First-principles data

rev-vdW-DF2 predicts that C$_{2}$GeSn$_{3}$ (space group #156) has a near-Fermi-level density of states (DOS, window half-width ≈ 0.4 eV) of 0.217 states/eV per atom.
PBE predicts that MgMnN$_{3}$Zn (space group #9) ((100) plane strained biaxially by +2.4%) has a near-Fermi-level density of states (DOS, window half-width ≈ 0.4 eV) of 0.226 states/eV per atom, a spin polarization P close to the Fermi level of 30.58 %, a maximum local spin moment of 1.529 Bohr magnetons, a strain energy per atom of 9.735 meV per atom and an average of the two in-plane principal stresses (tension taken as positive) of 5.825 GPa.
PBE predicts that IrAgRuAl9 (space group P4mm) has a near-Fermi-level density of states (DOS, window half-width ≈ 0.4 eV) of 0.410 states/eV per atom.
r²SCAN predicts that Hf$_{4}$N$_{7}$Ti$_{3}$ (space group #166) (+4.5% uniaxial deformation along [0001]) has a near-Fermi-level density of states (DOS, window half-width ≈ 0.4 eV) of 0.357 states/eV per atom, a strain energy per atom of 24.45 meV per atom and an axial stress under uniaxial loading (tensile positive) of 16.19 GPa.
PBE gives HfVO4 (space group P-421m) (spins ferromagnetic) a near-Fermi-level density of states (DOS, window half-width ≈ 0.4 eV) of 0.354 states/eV per atom, a spin polarization P close to the Fermi level of 97.51 % and a maximum local spin moment of 0.805 Bohr magnetons.
PBE+D3(BJ) gives W2MoReTe8 (space group Pm) a near-Fermi-level density of states (DOS, window half-width ≈ 0.4 eV) of 0.392 states/eV per atom.
vdW-DF2 predicts that B$_{2}$Mo$_{5}$Si (T2) has a near-Fermi-level density of states (DOS, window half-width ≈ 0.4 eV) of 0.646 states/eV per atom.
LDA predicts that MoNb$_{2}$S$_{8}$W (space group #8) ((100) plane strained biaxially by -3.6%, remaining dimensions unchanged) (remark: doubtful) has a near-Fermi-level density of states (DOS, window half-width ≈ 0.4 eV) of 0.443 states/eV per atom.